Simulation summary

AgPPd5 [P4/mmm], (111) face by DFT-r2SCAN → surface energy σ 1.41 J m⁻²